DFT results

crystal	system	theory	remark	segregation energy relative to a substitutional site in bulk NiSi2 (negative = favorable segregation) [eV]
Cl substituting for Si at the metastable form of the coincidence interface of Si-terminated NiSi2(111) with O-terminated α-quartz SiO2(0001)	substituting at the most open Si lattice site, areal density one solute per 0.88 nm², 7:4 cell matching, rotation angle 19.1°, SiO2 in-plane strains of 2.4% and 2.4%	r2SCAN meta-GGA	not checked against measurements; an idealized interface, with no sites tried inside the SiO2; the partner has distorted; the clean interface may be only metastable; the solute relaxes over 1 Å off that site	-3.60
phosphorus substituting for silicon at the Σ5 (210)[001] symmetric tilt grain boundary in fluorite NiSi2	substituting for Si in the grain-boundary plane, one solute per 1.30 nm² of GB area	r2SCAN meta-GGA	not checked against measurements	-0.40
Ni substituting for Si at the metastable form of the coincidence interface of Si-terminated NiSi2(111) with N-terminated TiN(111)	substituting on the most compressed Si site, one antisite atom per 0.88 nm², matched at 7:12 surface cells, rotated by 10.9°, TiN strained by -2.8% and -2.8%	r2SCAN meta-GGA	not checked against measurements; an idealized interface, with no sites tried inside the TiN; the clean interface may be only metastable; the antisite atom relaxes over 1 Å off that site	1.70